Simulation summary

Compound & Method & Remark & Reaction energy (each species adsorbed separately) [eV] \\
\hline
the reaction SiH(CH3)2* → SiHCH3* + CH3* on Cu(111) & RPBE//rev-vdW-DF2 & not checked against measurements & 1.05 \\